formula, space group, case, method, computed bandgap energy [eV]
Ti₂FeIr₂PdAl₂, "P-4m2, no. 115", "+2% biaxial strain parallel to (001), zero out-of-plane strain", HSE12s, 0.00